[r2SCAN+U] Cu2NiSiO6 [R3]: bulk modulus B0 = 214 GPa